Computed values

Task: estimate the PET-OMat-S (machine-learned potential) result for Ag4Mg2CaSr (#25) (remark: doubtful: the cell and its end members may not have kept one structure).
Answer: E_mix (ref. SrCaAg6 and SrCaMg6, both Pmm2) -106.9 meV atom⁻¹

Task: estimate the DFT-r2SCAN result for a Zr-on-Ti substitution in TiHfN2O (#107) (1 in every 5 substituted).
Answer: lattice parameter a 3.901 angstrom, c 10.51 angstrom and volume change per atom 2.121 %

Q: What does DFT-HSE06 give for SnCdCl6 (#148)?
A: The lattice parameter a is 6.378 angstrom, the c is 17.39 angstrom, the theoretical density is 3.608 g/cm3, the average nearest-neighbor distance is 2.477 angstrom and the separation of the closest pair of atoms is 2.450 angstrom.

Task: estimate the DFT-HSE06 result for an InZr4GeN2(11-20) slab (#187) (t_film = 6.5 Å).
Answer: theoretical bandgap energy 0.00 eV

Task: estimate the DSH result for a Mg-on-Ni substitution in barium nickel trioxide (BaNiO3) (#186) (1 in every 6 substituted).
Answer: total spin magnetic moment of the cell 2 Bohr magnetons and maximum atom-resolved spin moment 1.281 Bohr magnetons

Task: estimate the DFT-PBEsol result for a CuNiV2(110) slab (#123) (t_film = 5.3 Å).
Answer: work function φ 4.33 eV

Q: What does BLYP give for a Nb-on-Hf substitution (13-fold site) in Zn2CoHf6 (#189) (dopant: Nb, 16.7%)?
A: The DOS near E_F (about ±0.4 eV) is 1.095 states/eV per atom.

Task: estimate the DFT-r2SCAN result for a Si-on-Ga substitution (5-fold site) in gallia (Ga2O3) (#160) (1 in every 14 substituted).
Answer: lattice parameter a 3.153 angstrom, c 17.76 angstrom, doped-site bond distance d_avg, averaged over the 5 nearest neighbours 1.741 angstrom and volume change per atom -0.632 %